Simulation summary

| Compound | Space group | Functional | Field gradient Vzz (Np) [×10²¹ V/m²] | Field gradient's asymmetry (Np) |
|---|---|---|---|---|
| LaAc2NpO8 | P2/m | r2SCAN | 64.3 | 0.36 |